DFT results

We ran r2SCAN on HSE06 geometries on N_{i}–S_{C} in 4H-SiC [P6_3mc, #186] (4H polytype, q = 0, S = 1/2, hexagonal C site, near-C1 symmetry) (remark: this charge is never the stable one) and found that its total net spin on carbon atoms is 0.31 electrons, its total net spin on nitrogen atoms is 0.00 electrons, its total net spin on sulfur atoms is 0.02 electrons and its total net spin on silicon atoms is 0.67 electrons.